Computed values

- cleavage of the Si–O bond by aqueous F⁻ in the SiF3-OSiH3 cluster model of SiO2, 3 extra explicit H2O, [etchant] = 1 M, associative alternative to the lowest pathway found: ωB97M-V/SMD//B3LYP-D4 (remark: this method missed its lab check; rough, as a constrained structure stands in for a saddle) Gibbs energy of activation at 25 °C taken as the largest increase from the reactants or any preceding minimum 39.6 kJ mol⁻¹
- wet-etch step in which OH⁻, with N(CH3)4⁺ present, breaks the Si-Si bond of Si(OH)F-Si on an edge of a ten-atom silicon cluster terminated by H (cluster model of the (100) Si face), in aqueous solution, 1 M pre-complexed etchant, +3 explicit H2O, associative route: r²SCAN-D4/SMD//B3LYP-D4 (remark: this method missed its lab check) Gibbs energy of activation at 25 °C taken as the largest increase from the reactants or any preceding minimum 52.7 kJ mol⁻¹, per-bond log10 TST rate (rate in s⁻¹) for 1 M preassociated etchant at T = 25 °C 3.6
- the aqueous cleavage of the W-O bond of WO2(OH)-OWO2OH (a cluster model of WO3) by OH⁻, 3 further explicit waters, etchant at 1 mol/L, hydrolysis: LC-ωPBE-D3(BJ)/SMD//B3LYP-D4 (remark: this method missed its lab check; the vibrations don't confirm a saddle; the metal has fewer neighbors than in many solids, so may react far more easily than its film; the metal may hold too few waters; ωB97M-V's barriers on metals are below measured ones; forms with a further bridge, which can be much lower, were left out) Gibbs energy of activation at 25 °C taken as the largest increase from the reactants or any preceding minimum 37.1 kJ mol⁻¹, log10 of the pseudo-first-order Eyring rate constant per bond in s⁻¹ at 25 °C and 1 mol/L etchant 6.3
- HF attack on a Ga(OH)2(H2O)-AsH2 cluster representing GaAs with Ga–As bond rupture in aqueous medium, 1 additional explicit water molecule(s), 1 M etchant, pathway starting with coordination of the new group to the metal: r²SCAN-D4/SMD//B3LYP-D4 (remark: this method missed its lab check; the metal has fewer neighbors than in many solids, so may react far more easily than its film; the metal may hold too few waters; ωB97M-V's barriers on metals are below measured ones) Gibbs energy of activation at 25 °C taken as the largest increase from the reactants or any preceding minimum 62.9 kJ mol⁻¹, log10 of the pseudo-first-order Eyring rate constant per bond in s⁻¹ at 25 °C and 1 mol/L etchant 1.8
- acidic hydrolysis of Ge(OH)3-OSiH3 (model cluster for the oxide of SiGe) at its Ge–O bond using H3O⁺ in aqueous medium, with 2 extra explicit water molecules and 1 M etchant, via an associative route: ωB97M-V/C-PCM//B3LYP-D4 (remark: this method missed its lab check; probably too high, as the hydronium must stay beside the bond) Gibbs energy of activation at 25 °C taken as the largest increase from the reactants or any preceding minimum 51.1 kJ mol⁻¹, log10 of the pseudo-first-order Eyring rate constant per bond in s⁻¹ at 25 °C and 1 mol/L etchant 3.8
- neutral Ti–O bond hydrolysis in Ti(OH)3–OTi(OH)3 (TiO2 cluster model) in water, 1 extra explicit H2O, pure water, hydrolysis: ωB97M-V/C-PCM//B3LYP-D4 (remark: this method missed its lab check; the metal has fewer neighbors than in many solids, so may react far more easily than its film; the metal may hold too few waters; ωB97M-V's barriers on metals are below measured ones; forms with a further bridge, which can be much lower, were left out) Gibbs energy of activation at 25 °C taken as the largest increase from the reactants or any preceding minimum 38.9 kJ mol⁻¹, base-10 logarithm of the per-bond Eyring rate (s⁻¹) in neat water at 25 °C 6.0
- aqueous etch step in which HF2⁻ breaks the Si-O bond of the Sn-silicate cluster SiF3-OSn(OH)3, 3 extra explicit H2O, [etchant] = 1 M, associative alternative to the lowest pathway found: ωB97M-V/SMD//B3LYP-D4 (remark: this method missed its lab check; the metal has fewer neighbors than in many solids, so may react far more easily than its film; the metal may hold too few waters; forms with a further bridge, which can be much lower, were left out) Gibbs energy of activation at 25 °C taken as the largest increase from the reactants or any preceding minimum 46.0 kJ mol⁻¹
- the aqueous cleavage of the Si-N bond of Si(NH2)2(OH)-NHSiH3 (a cluster model of silicon nitride) by H3PO4, no further explicit waters, etchant at 1 mol/L, associative path: PBE0-D3(BJ)/SMD//B3LYP-D4 (remark: this method missed its lab check; probably overstates the barrier, as another protonated group would leave first; ωB97M-V's Si-N barriers are far below those from measured etch rates) Gibbs energy of activation at 25 °C taken as the largest increase from the reactants or any preceding minimum 45.1 kJ mol⁻¹, log10 of the pseudo-first-order Eyring rate constant per bond in s⁻¹ at 25 °C and 1 mol/L etchant 4.9